Computed values

| Crystal | Symmetry | System | Functional | Remark | Result |
|---|---|---|---|---|---|
| rhombohedral Zn2In2S5 | R3m, rhombohedral | two-dimensional (2D) nanosheet, 1 layer | rev-vdW-DF2 | - | formation enthalpy -0.6 eV per atom |
| trigonal Zr3VIn2C2(11-20) | P3m1, trigonal | 4.9 Å film | HSE06 | doubtful: it includes the strain energy of another functional's geometry | γ_surf 2.0 J m⁻² |
| orthorhombic La2Cu2O5 | Pbam, orthorhombic | Hf substituting for Cu, 1 in 8 | PBEsol | - | density of states within about 0.4 eV of the Fermi energy 0.206 states/eV per atom |
| tetragonal YFe4Si2(100) | P42/mnm, tetragonal | 10.5 Å film | PBEsol | - | density of states within about 0.2 eV of the Fermi energy 0.741 states/eV per atom; near-E_F spin polarization -9.41 %; largest atomic spin magnetic moment 1.963 μ_B |
| tetragonal SrFe2P2(101) | I4/mmm, tetragonal | 10.7 Å film | r²SCAN | doubtful | electron work function 4.3 eV |
| FeN4 | P-1 | (110) surface, 7.1 Å film | r²SCAN | - | net magnetic moment μ 0.3 μ_B/atom |
| WMoSe2Te2 | C2/m | sheet, 1 layer | HSE06+D3 | - | calculated minimum vertical band gap 1.861 eV |
| A15 Nb3Pt | Pm-3n | - | TM | - | density of states within about 0.4 eV of the Fermi energy 1.113 states/eV per atom |
| orthorhombic LaScCu4 | Cmmm, orthorhombic | Ni substituting for Cu, 1 in 16 | N12 | doubtful: it includes the strain energy of another functional's geometry | energy of substitution -0.3 eV |
| beta-MgMoO4 | - | Mn substituting for Mo (site 2 of 2), 1 in 4 | PBEsol | - | energy of substitution 3.2 eV |
| Ge2AlTaO6 | - | Bi substituting for Ge in a sheet, 1 in 6 | r²SCAN | doubtful | E_vac − E_CBM 3.0 eV |
| orthorhombic SrLaCo(001) | Cmcm, orthorhombic | 9.8 Å film | PBEsol | - | electron work function 2.3 eV |
| tetragonal SrCaNb2O6 | I-42m, tetragonal | Mg substituting for Ca, 1 in 4 | SG4 | - | density of states within about 0.4 eV of the Fermi energy 0.311 states/eV per atom |
| Zr3Se2 | I4/mmm | C substituting for Se, 3.85% C | LDA | - | density of states within about 0.4 eV of the Fermi energy 0.600 states/eV per atom |
| orthorhombic PtCu5Zn6 | Immm, orthorhombic | neutral Cu monovacancy (site 3 of 3), 36-atom cell, from the pure elements | PBEsol | - | ΔE_f 0.7 eV |
| cubic CaCo3V4O12 | Im-3, cubic | neutral Co-on-vanadium antisite defect, 40-atom cell | r²SCAN+rVV10 | doubtful: the run may have ended in a false, metastable or unconverged electronic or spin state | density of states within about 0.4 eV of the Fermi energy 0.392 states/eV per atom; near-E_F spin polarization 55.51 %; total spin moment m_s of the cell 25.64 μ_B |
| tetragonal ordered Rb0.5Li0.5Br(100) | P4/nmm, tetragonal | 10.0 Å film | HISS | - | E_vac − E_CBM 1.6 eV |
| CsBr | P63/mmc | (10-10) surface, 12.9 Å film | PBEsol | - | E_vac − E_CBM 0.9 eV |
| trigonal In2Au2Sn(0001) | P-3m1, trigonal | 12.8 Å film | r²SCAN | - | calculated energy band gap 0.0 eV |
| tetragonal RaMnSbF(100) | P4/nmm, tetragonal | 9.0 Å film | HSE06 | not the ground state | calculated energy band gap 0.0 eV |
| orthorhombic YRhGe | Pnma, orthorhombic | - | PBEsol | - | density of states within about 0.4 eV of the Fermi energy 0.523 states/eV per atom |
| Ga3Al2As4Sb | Cm | (010) surface, 6.1 Å film | PBEsol | - | valence band maximum below the vacuum level 5.0 eV |
| monoclinic In6Ga | C2/m, monoclinic | neutral H at an interstitial site, 28-atom cell | MS-PBEl | - | density of states within about 0.4 eV of the Fermi energy 0.417 states/eV per atom |
| monoclinic Mg2Hg2ZnS5 | Cm, monoclinic | Te substituting for S (next to 2 Hg, 1 Mg and 1 Zn), 1 in 15 | HSE06 | - | calculated max. energy gap near E_F 1.889 eV; calculated gap between the highest occupied and lowest unoccupied levels 1.889 eV |
| monoclinic ordered WSe1.5Te0.5 | P2/m, monoclinic | two-dimensional (2D) nanosheet, 2 layers | TASK | - | E_vac − E_CBM 3.1 eV |
| tetragonal TaTi2WMo2 | P4/mmm, tetragonal | - | WC | - | density of states within about 0.4 eV of the Fermi energy 1.319 states/eV per atom |
| orthorhombic ScTaCo2Bi2(100) | Pmn21, orthorhombic | 8.6 Å film | HSE03+SOC | - | valence band maximum below the vacuum level 4.2 eV |
| beta-WP2 | - | Se substituting for W, 1 in 12 | HSE06 | - | energy of substitution 4.2 eV |
| trigonal BeAcGeH | P3m1, trigonal | - | DD-RSH-CAM | - | calculated max. energy gap near E_F 0.838 eV; calculated gap between the highest occupied and lowest unoccupied levels 0.838 eV |
| triclinic CuZn2P2O8(001) | P-1, triclinic | 6.1 Å film | HSE06 | - | avg. NN distance r_NN 1.623 Å; geometric slab thickness excluding atomic radii 4.540 Å; minimum atomic pair distance r_min 1.516 Å |
| monoclinic KAuI4(001) | P21/c, monoclinic | 6.8 Å film | PET-OMAD-S (machine-learned potential) | - | γ_surf 0.1 J m⁻² |
| orthorhombic ordered Sc0.5In0.5N | Pmc21, orthorhombic | Ti substituting for Sc, 1 in 8 | HSE06 | doubtful: it includes the strain energy of another functional's geometry | energy of substitution 1.2 eV |